a-SiO$_2$ (4.1 OH/nm²), surface O atom (bonded to Si, and to Si of the adsorbate; 0.4 Å below the adsorbate-free surface's top heavy atom) beside the adsorbed product of the step O-Si(SiCl3)Cl2* + H2O → O-Si(SiCl3)Cl(OH)* + HCl (earlier: Si2Cl6 binds at O-H and loses Cl as HCl; SiCl3 = trichlorosilyl), adsorbed at a surface density of 0.69 × 10¹⁴ per cm²; HSE06 ΔSCF on r2SCAN+rVV10 geometries (remark: its lab check passed, but had no case like this; one small patch, and a learned potential made the glass; the surface is metastable, as it has a lower form; the product may have lower forms); O 1s BE (vs. E$_{vac}$ of the adsorbate-free surface, one-point calibration to experiment): 538.00 eV; oxygen 1s core-electron binding energy shift (ΔCEBE) from the same level in the substrate: -0.17 eV
hydroxylated alpha-phase Al$_2$O$_3$ (0001) with 15.3 × 10¹⁴ bridging OH groups per cm², surface O atom (bonded to 2 Al, and to Ta of the adsorbate; level with the adsorbate-free surface's top heavy atom) beside the adsorbed product of the step O-H* + TaCl5 → O-TaCl4* + HCl, adsorbed at a surface density of 0.73 × 10¹⁴ per cm²; r2SCAN ΔSCF on r2SCAN+rVV10 geometries (remark: its lab check passed, but had no case like this; the product may have lower forms); O 1s BE (vs. E$_{vac}$ of the adsorbate-free surface, one-point calibration to experiment): 534.71 eV; oxygen 1s core-electron binding energy shift (ΔCEBE) from the same level in the substrate: 0.47 eV; initial-state contribution to the substrate-referenced oxygen 1s binding-energy shift: 0.99 eV; final-state term of ΔE$_B$(O 1s) relative to the substrate peak: -0.52 eV
amorphous HfO2 with 6.7 OH per nm², surface O atom (bonded to 3 Hf; 3.9 Å below the adsorbate-free surface's top heavy atom) beside intact adsorbed ZrCp(NMe2)3, coverage 0.84 per nm²; HSE06 ΔSCF on r2SCAN+rVV10 geometries (remark: its lab check passed, but had no case like this; one small patch, and a learned potential made the glass; a bond of the surface opens); O 1s BE (vs. E$_{vac}$ of the adsorbate-free surface, one-point calibration to experiment): 534.24 eV; oxygen 1s core-electron binding energy shift (ΔCEBE) from the same level in the substrate: -0.11 eV
bare Ru(0001), O atom (bonded to C) of intact adsorbed CO, coverage 0.99 per nm²; RPBE ΔSCF on r2SCAN+rVV10 geometries; binding energy of the O 1s photoemission line (zero at the Fermi level, calibrated using one measured line): 531.69 eV